DFT results

| formula | space group | case | theory | remark | result | experimental value |
|---|---|---|---|---|---|---|
| α-tellurium(IV) oxide | P4_12_12 | - | HSE06 | - | calculated E_gap 4.2 eV | optical gap = 3.75 eV (α) |
| orthorhombic PbSO4 (lead sulphate) | Pmn2_1 | - | HSE06 | - | calculated minimum vertical gap between the valence and conduction bands 5.92 eV | - |
| NdPb4Sb4 | P-3m1 | - | r2SCAN+rVV10 | 4f moments left out | magnetic moment 0.0 μ_B/atom | - |
| Sc3Zr2P4 | R-3m | - | r²SCAN | - | magnetic moment 0.0 μ_B/atom | - |
| hexagonal lithium scandium silicide LiScSi | P-62m | - | r²SCAN | - | crystallographic density Dx 2.59 g cm⁻³; ΔE vs. competing phases -17 meV atom⁻¹; atomization energy per atom 4.03 eV atom⁻¹; DOS at the Fermi level 0.10 per eV per atom | - |
| Tl2PdCl6 | Fm-3m | - | PBE | - | magnetic moment 0.0 μ_B/atom | - |
| trigonal K3(BH4)H2 | P3m1 | - | PBE | - | enthalpy of formation -0.3 eV atom⁻¹ | - |
| tetragonal europium manganese germanide EuMn2Ge2 | I4/mmm | - | r²SCAN | - | G 50.9 GPa; E-modulus 122 GPa | - |
| tetragonal Ra3TeF4 | P4/mmm | - | r2SCANh | - | calculated E_gap 3.2 eV | - |
| rhombohedral cesium sodium thorium fluoride CsNa3Th2F12 | R3 | - | r²SCAN | - | calculated minimum vertical gap between the valence and conduction bands 7.51 eV | - |
| trigonal MnSe (manganese(II) selenide) | P-3m1 | - | r2SCAN+rVV10 | - | magnetic moment 0.0 μ_B/atom | - |
| RbP2N3S | Pma2 | - | r2SCAN+rVV10 | - | crystallographic density Dx 3.34 g cm⁻³; ΔE vs. competing phases 187 meV atom⁻¹; atomization energy per atom 4.24 eV atom⁻¹ | - |
| tetragonal Ba-Bi compound Ba2Bi | I4/mmm | - | r2SCAN+rVV10 | - | enthalpy of formation -1.0 eV atom⁻¹ | - |
| rhombohedral yttrium scandium phosphide Y7Sc2P | R-3m | - | r²SCAN | - | enthalpy of formation -0.3 eV atom⁻¹ | - |
| hexagonal cesium iridium sulfide CsIrS2 | P6_3/mmc | - | r²SCAN | - | crystallographic density Dx 7.19 g cm⁻³; ΔE vs. competing phases 2 meV atom⁻¹ | - |
| triclinic lithium zinc aluminum sulfide Li3ZnAlS4 | P1 | - | r2SCANh | - | magnetic moment 0.0 μ_B/atom | - |
| cubic sodium barium aluminum fluoride NaBaAlF6 | F-43m | - | PBE | - | crystallographic density Dx 3.67 g cm⁻³; ΔE vs. competing phases 36 meV atom⁻¹; atomization energy per atom 4.98 eV atom⁻¹ | - |
| rhombohedral Y4AsP3 | R-3m | - | r2SCANh | - | magnetic moment 0.0 μ_B/atom | - |
| monoclinic gadolinium vanadium tungsten oxide GdVWO6 | P2_1 | - | r²SCAN | - | enthalpy of formation -2.9 eV atom⁻¹ | - |
| FeVSiO4 | C2/c | - | r2SCAN+U | - | V/N 10 Å3/atom | - |
| tetragonal CsSrI3 (cesium strontium iodide) | P4/mmm | - | rev-vdW-DF2 | - | calculated E_gap 2.5 eV | - |
| rhombohedral cesium chromium telluride CsCrTe2 | R3m | - | r²SCAN | - | magnetic moment 0.0 μ_B/atom | - |
| BaAuPb | P-62m | - | PBE | - | crystallographic density Dx 9.49 g cm⁻³; ΔE vs. competing phases 11 meV atom⁻¹; atomization energy per atom 3.23 eV atom⁻¹; DOS at the Fermi level 0.52 per eV per atom | - |
| OH2I2 | C2/m | no spin | r2SCAN+D4 | - | V/N 25 Å3/atom | - |
| ZnMn2N2 | I4/mmm | - | r²SCAN | - | crystallographic density Dx 6.23 g cm⁻³; ΔE vs. competing phases 139 meV atom⁻¹; atomization energy per atom 3.83 eV atom⁻¹; DOS at the Fermi level 0.24 per eV per atom | - |
| orthorhombic barium rhodium phosphide BaRh4P4 | Cmmm | - | r2SCAN+rVV10 | - | magnetic moment 0.0 μ_B/atom | - |
| orthorhombic rubidium iron telluride RbFeTe2 | Cccm | - | r2SCAN+rVV10 | - | ΔE vs. competing phases 20 meV atom⁻¹ | - |
| Na2MnS2 | Ibam | - | PBE | - | calculated minimum vertical gap between the valence and conduction bands 1.93 eV | - |
| rhombohedral cesium protactinium sulfide CsPaS3 | R-3m | - | HSE06 | - | calculated E_gap 2.1 eV | - |
| orthorhombic thallium tantalum oxide TlTaO4 | Pnc2 | - | HSE06 | - | enthalpy of formation -2.0 eV atom⁻¹ | - |
| cubic NiGeSe | P2_13 | - | PBE | - | crystallographic density Dx 6.99 g cm⁻³; ΔE vs. competing phases 10 meV atom⁻¹; atomization energy per atom 3.99 eV atom⁻¹; DOS at the Fermi level 0.19 per eV per atom | - |
| PaRh6As4 | P-6m2 | - | r²SCAN | - | crystallographic density Dx 11.03 g cm⁻³; ΔE vs. competing phases 52 meV atom⁻¹; atomization energy per atom 5.22 eV atom⁻¹; DOS at the Fermi level 0.67 per eV per atom | - |